Simulation summary

A (110) slab of CuVO3 (C2/c, monoclinic) was studied in r2SCAN+U, where its H2O adsorption energy at a metal or metalloid cation site equals -0.49 eV, its CO adsorption energy at a metal or metalloid cation site equals -1.14 eV and its adsorption energy difference (CO minus H2O) at a metal or metalloid cation site equals -0.65 eV.
Within r2SCAN meta-GGA, a (10-10) slab of tungsten trioxide (P6cc, hexagonal) (on: cation) is found to have a H2O adsorption energy at a metal or metalloid cation site of -1.07 eV, a NH3 adsorption energy at a metal or metalloid cation site of -1.50 eV and an adsorption energy difference (H2O minus NH3) at a metal or metalloid cation site of 0.43 eV.
A (0001) slab of Ca2MnZr3O9 (P-3, trigonal) (on: cation) was studied in r2SCAN meta-GGA, where its H2O adsorption energy at a metal or metalloid cation site equals -0.76 eV, its NH3 adsorption energy at a metal or metalloid cation site equals -0.93 eV and its adsorption energy difference (H2O minus NH3) at a metal or metalloid cation site equals 0.16 eV.
A (100) slab of zircon-type lutetium orthovanadate (I41/amd, tetragonal) (on: cation) was studied in r2SCAN meta-GGA, where its H2O adsorption energy at a metal or metalloid cation site equals -0.92 eV, its NH3 adsorption energy at a metal or metalloid cation site equals -1.06 eV and its adsorption energy difference (H2O minus NH3) at a metal or metalloid cation site equals 0.14 eV.
A (10-14) slab of gallium molybdate (R-3c, rhombohedral) (on: cation) was studied in r2SCAN+U, where its H2O adsorption energy at a metal or metalloid cation site equals -1.05 eV, its NH3 adsorption energy at a metal or metalloid cation site equals -1.39 eV and its adsorption energy difference (H2O minus NH3) at a metal or metalloid cation site equals 0.34 eV.
Within r2SCAN+U+rVV10, a (001) slab of vanadyl molybdate (P4/n, tetragonal) is found to have a H2O adsorption energy at a metal or metalloid cation site of -0.71 eV, an adsorption energy difference (H2O minus NH3) at a metal or metalloid cation site of 0.09 eV and a NH3 adsorption energy at a metal or metalloid cation site of -0.79 eV.
Within r2SCAN+U, a (100) slab of GdFeO3-type YTiO3 (remark: with the H2O split) is found to have a H2O adsorption energy at a metal or metalloid cation site of -2.09 eV and an adsorption energy difference (CO minus H2O) at a metal or metalloid cation site of 1.02 eV.
The (001) surface of LiTiP2O7 (P21) was studied in r2SCAN+U, where its H2O adsorption energy at a metal or metalloid cation site equals -1.00 eV, its NH3 adsorption energy at a metal or metalloid cation site equals -0.96 eV and its adsorption energy difference (H2O minus NH3) at a metal or metalloid cation site equals -0.05 eV.
A (1-11) slab of Li2NiCoO4 (P-1, triclinic) (on: cation) was studied in r2SCAN+U (remark: with the H2O split), where its H2O adsorption energy at a metal or metalloid cation site equals -0.65 eV and its adsorption energy difference (CO minus H2O) at a metal or metalloid cation site equals -0.05 eV.
A (001) slab of CuVO2 (C2/m, monoclinic) (on: cation) was studied in r2SCAN+U (remark: with the H2O split), where its H2O adsorption energy at a metal or metalloid cation site equals -1.37 eV and its adsorption energy difference (CO minus H2O) at a metal or metalloid cation site equals -0.30 eV.
Within r2SCAN+U, a (100) slab of LuTiO3 (Pnma, orthorhombic) (remark: with the H2O split) is found to have a H2O adsorption energy at a metal or metalloid cation site of -2.20 eV and an adsorption energy difference (CO minus H2O) at a metal or metalloid cation site of 0.90 eV.
Within r2SCAN meta-GGA, a (100) slab of Hf3MoO9 (P-1, triclinic) (on: cation) is found to have a H2O adsorption energy at a metal or metalloid cation site of -1.64 eV, a NH3 adsorption energy at a metal or metalloid cation site of -1.78 eV and an adsorption energy difference (H2O minus NH3) at a metal or metalloid cation site of 0.14 eV.
The (100) surface of CuMnO2 (C2/m) (on: cation) was studied in r2SCAN+U, where its H2O adsorption energy at a metal or metalloid cation site equals -0.43 eV, its NH3 adsorption energy at a metal or metalloid cation site equals -0.53 eV and its adsorption energy difference (H2O minus NH3) at a metal or metalloid cation site equals 0.10 eV.
The (011) surface of RbAuTi2Nb2O10 (P21/m) (on: cation) was studied in r2SCAN meta-GGA, where its H2O adsorption energy at a metal or metalloid cation site equals -0.81 eV, its NH3 adsorption energy at a metal or metalloid cation site equals -1.02 eV and its adsorption energy difference (H2O minus NH3) at a metal or metalloid cation site equals 0.21 eV.
A (0001) slab of Na3CuNb2Sb2O12 (R-3, rhombohedral) was studied in r2SCAN meta-GGA, where its H2O adsorption energy at a metal or metalloid cation site equals -0.63 eV, its CO adsorption energy at a metal or metalloid cation site equals -0.20 eV and its adsorption energy difference (CO minus H2O) at a metal or metalloid cation site equals 0.43 eV.
A (001) slab of Sr2LaCuNi2Te2O12 (P21, monoclinic) (on: cation) was studied in r2SCAN+U, where its H2O adsorption energy at a metal or metalloid cation site equals -1.33 eV.
Within r2SCAN meta-GGA, a (010) slab of ZrTi5O12 (Cm, monoclinic) (on: cation) is found to have a H2O adsorption energy at a metal or metalloid cation site of -1.02 eV, a NH3 adsorption energy at a metal or metalloid cation site of -1.25 eV and an adsorption energy difference (H2O minus NH3) at a metal or metalloid cation site of 0.23 eV.
A (0001) slab of Ag2MnTeO6 (P-31c, trigonal) (on: cation) was studied in r2SCAN+U, where its H2O adsorption energy at a metal or metalloid cation site equals -0.66 eV, its NH3 adsorption energy at a metal or metalloid cation site equals -0.86 eV and its adsorption energy difference (H2O minus NH3) at a metal or metalloid cation site equals 0.20 eV.
A (20-1) slab of Ga3RhO6 (C2/m, monoclinic) (on: cation) was studied in r2SCAN meta-GGA, where its H2O adsorption energy at a metal or metalloid cation site equals -0.87 eV, its NH3 adsorption energy at a metal or metalloid cation site equals -1.20 eV and its adsorption energy difference (H2O minus NH3) at a metal or metalloid cation site equals 0.33 eV.
A (010) slab of Dy2CuGa2O7 (Pnnm, orthorhombic) (on: cation) was studied in r2SCAN meta-GGA, where its H2O adsorption energy at a metal or metalloid cation site equals -0.90 eV, its NH3 adsorption energy at a metal or metalloid cation site equals -1.03 eV and its adsorption energy difference (H2O minus NH3) at a metal or metalloid cation site equals 0.13 eV.
A (01-2) slab of trivanadium pentoxide (P-1, triclinic) was studied in r2SCAN+U (remark: with the H2O split), where its H2O adsorption energy at a metal or metalloid cation site equals -1.60 eV and its adsorption energy difference (CO minus H2O) at a metal or metalloid cation site equals 0.86 eV.
A (001) slab of ZrTi11O24 (Cm, monoclinic) (on: cation) was studied in r2SCAN meta-GGA, where its H2O adsorption energy at a metal or metalloid cation site equals -0.73 eV, its NH3 adsorption energy at a metal or metalloid cation site equals -0.91 eV and its adsorption energy difference (H2O minus NH3) at a metal or metalloid cation site equals 0.18 eV.
A (001) slab of niobium pentoxide (P41212, tetragonal) (on: cation) was studied in r2SCAN meta-GGA (remark: with the H2O split), where its H2O adsorption energy at a metal or metalloid cation site equals -1.10 eV and its adsorption energy difference (H2O minus NH3) at a metal or metalloid cation site equals 0.02 eV.
The (001) surface of LiHgAl3Si3O12 (P-1) (on: cation) was studied in r2SCAN meta-GGA, where its H2O adsorption energy at a metal or metalloid cation site equals -0.76 eV, its NH3 adsorption energy at a metal or metalloid cation site equals -1.17 eV and its adsorption energy difference (H2O minus NH3) at a metal or metalloid cation site equals 0.41 eV.